formula	system	functional	remark	result
Te-segregated Cu(111)/Ru(0001) coincidence interface	A = 0.72 nm² per solute, coincidence lattice of 13:12 surface meshes, azimuthal rotation 16.1°, Ru strained by -2.7% and -2.7%	RPBE	not checked against measurements; an idealized interface, with no sites tried inside the Ru	impurity segregation energy from substitutional solution in bulk copper, energetically most favourable site (negative if bound) -0.52 eV
Au at the Σ3 (112)[1-10] symmetric tilt grain boundary in fcc Cu	substituting on the most open Cu site, one solute atom per 0.63 nm²	DFT (r2SCAN)	this method missed its lab check	segregation energy relative to a substitutional site in bulk Cu (negative = favorable segregation) -0.23 eV
Pd at the coincidence interface of Cu(111) with Al-terminated wurtzite AlN(0001)	substituting for Cu 3.2 Å from the interface plane, one solute atom per 0.72 nm², matched at 13:9 surface cells, rotated by 13.9°, AlN strained by -2.2% and -2.2%	DFT (r2SCAN)	not checked against measurements; an idealized interface, with no sites tried inside the AlN	segregation energy relative to a substitutional site in bulk Cu (negative = favorable segregation) -0.07 eV
hafnium at the coincidence-lattice interface of copper (111) with the titanium-terminated (111) face of TiN	solute coverage 1 atom per 0.66 nm², 4:3 coincidence cell, 30° rotation, TiN strained -2.4% and -2.4%	DFT (PBEsol)	not checked against measurements; an idealized interface, with no sites tried inside the TiN	impurity segregation energy from substitutional solution in bulk copper, energetically most favourable site (negative if bound) -0.01 eV
Pt at the coincidence-type interphase boundary between (111)-oriented Cu and (0001)-oriented, Ta-terminated trigonal Ta2N	solute coverage 1 atom per 0.72 nm², 13:9 coincidence cell, 13.9° rotation, Ta2N strained -1.2% and -1.2%	RPBE	not checked against measurements; an idealized interface, with no sites tried inside the Ta2N	impurity segregation energy from substitutional solution in bulk copper, energetically most favourable site (negative if bound) -0.35 eV
Hf at the Cu/TaN coincidence phase boundary, (111) plane of Cu against the N-terminated (0001) plane of WC-type TaN	on the most strongly compressed Cu site, 0.66 nm²/solute, 4:3 matched surface cells, rotated 30°, TaN strained by -0.6%/-0.6%	DFT (r2SCAN)	not checked against measurements; an idealized interface, with no sites tried inside the TaN; may depend strongly on the coverage; the two sides sheared, so it depends on the coverage	segregation energy relative to a substitutional site in bulk Cu (negative = favorable segregation) -0.12 eV